## C (space group Fd-3m), substitutional Cd atom, charge 0, spin 1, about C3v symmetry, nucleus: C with 3 C at 1.49 Å and 1 Cd at 1.89 Å, 3.15 Å from the atom with the most spin
DD-PBE0 on HSE06 geometries results
isotropic ¹³C hyperfine coupling constant: -3.84 MHz
axial component b of the carbon-13 hyperfine tensor (A∥ = a + 2b): -0.67 MHz
spin-up minus spin-down electron count in the atom's Voronoi cell: 0.002 electrons

## 4H-SiC (space group P6_3mc), pair made of Cl at the C position and vanadium at the Si position, 4H polytype, charge 0, spin 1, on the quasi-cubic site of C and the quasi-cubic site of Si, about Cs symmetry, nucleus: C with 3 Si at 1.84 Å and 1 V at 1.98 Å, 1.98 Å from the atom with the most spin, mean of 3 alike
HSE06 hybrid DFT results
isotropic ¹³C hyperfine coupling constant: -10.8 MHz
axial component b of the carbon-13 hyperfine tensor (A∥ = a + 2b): 1.53 MHz
spin-up minus spin-down electron count in the atom's Voronoi cell: -0.001 electrons
atomic s spin population ρs (PAW sphere): -0.003 electrons
p-orbital spin population in the atom's PAW sphere: -0.015 electrons

## sapphire (Al2O3), pair made of C at the Al position and Ga at the Al position, charge +3, spin 1, about C1 symmetry, nucleus: C with 3 O at 1.29 to 1.30 Å, part of the defect, 2.85 Å from the atom with the most spin
r2SCAN on HSE06 geometries results
remark: in a test radical the isotropic part was over 25% off the all-electron value
isotropic ¹³C hyperfine coupling constant: 0.03 MHz
axial component b of the carbon-13 hyperfine tensor (A∥ = a + 2b): 0.51 MHz